{"formula": "Pt₂Pd₂GeSi₃", "sg": "Pm, No. 6", "xc": "r2SCAN", "lattice constant a [Å]": 5.651, "lattice constant b [Å]": 3.561, "lattice constant c [Å]": 12.15, "density [g/cm³]": 10.32, "mean distance to the nearest neighbour [Å]": 2.443, "β of the conventional cell [°]": 90.21}